Calculated properties

Q: What does PET-OMAD-S+D3(BJ) (machine-learned potential) give for Mo$_4$Se$_4$TeS$_3$ (Cm)?
A: The ΔH$_f$ is -0.8 eV atom⁻¹.